DFT results

We ran OFR2 on rhombohedral RbCrSe$_2$ (R-3m) (with the lattice vectors of CsCrSe$_2$) and found that its net spin moment is 0.8 μB per atom.
When orthorhombic CdCoF$_5$ (Immm) (shear strain of +3.6% between the [010] and [001] directions) is calculated with vdW-DF-cx, the net spin moment is 0.5 μB per atom.